Computed values

At the SOGGA level, a film, in (100) orientation, of SnInZn<sub>2</sub>Ba (thickness: approx. 9 Å, indexing: ordered cell, substitution: Ga for outermost In) shows a density of electronic states g(E) within roughly 0.2 eV on either side of the Fermi level of 0.379 states/eV per atom. According to AM05, VCo3Ga2 (space group P4/mmm) has a density of electronic states g(E) within roughly 0.2 eV on either side of the Fermi level of 0.734 states/eV per atom. According to GGA-PBEsol, a (001)-oriented surface of Al<sub>12</sub>Ni (space group Im-3, No. 204) (d<sub>slab</sub> = 3.7 Å) has a density of electronic states g(E) within roughly 0.2 eV on either side of the Fermi level of 0.406 states/eV per atom. According to DFT-LDA, SrAu6Ge (space group R-3m) has a density of electronic states g(E) within roughly 0.2 eV on either side of the Fermi level of 0.315 states/eV per atom. According to HSE, NiPdFe (space group I4mm, No. 107) has a density of electronic states g(E) within roughly 0.2 eV on either side of the Fermi level of 0.444 states/eV per atom, a spin polarization around the Fermi energy of -52.20 % and a maximum local spin moment of 3.369 μB. According to r²SCAN, a (11-20)-oriented surface of AlInV<sub>4</sub>C<sub>2</sub> (space group P-6m2, No. 187) (d<sub>slab</sub> = 4.4 Å) has a density of electronic states g(E) within roughly 0.2 eV on either side of the Fermi level of 0.401 states/eV per atom. According to GGA-PBEsol, a (100)-oriented surface of Cu<sub>4</sub>Au<sub>2</sub>Pt<sub>3</sub> (space group C2/m, No. 12) (d<sub>slab</sub> = 8.0 Å) has a density of electronic states g(E) within roughly 0.2 eV on either side of the Fermi level of 0.612 states/eV per atom. According to r²SCAN, PdPt<sub>4</sub>Fe<sub>5</sub> (space group P4/mmm, No. 123) has a density of electronic states g(E) within roughly 0.2 eV on either side of the Fermi level of 0.609 states/eV per atom, a spin polarization around the Fermi energy of -57.10 %, a Voigt–Reuss–Hill shear modulus of 82.54 GPa, a Young's modulus (Voigt–Reuss–Hill average) of 218.5 GPa, an elastic stiffness coefficient c<sub>11</sub> of 364.1 GPa and an elastic stiffness coefficient c<sub>12</sub> of 85.93 GPa. At the HSE level, a (110)-oriented surface of ZnAgHf (space group I4mm, No. 107) (d<sub>slab</sub> = 10.8 Å) shows a density of electronic states g(E) within roughly 0.2 eV on either side of the Fermi level of 0.420 states/eV per atom. According to mBEEF, the (111) surface of NbRh3 (space group Pm-3m) (11.1 Å film) has a density of electronic states g(E) within roughly 0.2 eV on either side of the Fermi level of 0.829 states/eV per atom. According to r²SCAN+SOC, InPd<sub>4</sub>Pt<sub>2</sub> (space group C2/m, No. 12) has a density of electronic states g(E) within roughly 0.2 eV on either side of the Fermi level of 0.827 states/eV per atom. According to r²SCAN+SOC, a (010)-oriented surface of Al<sub>5</sub>Rh<sub>6</sub>Hf (space group Cmmm, No. 65) (d<sub>slab</sub> = 18.9 Å) has a density of electronic states g(E) within roughly 0.2 eV on either side of the Fermi level of 0.423 states/eV per atom.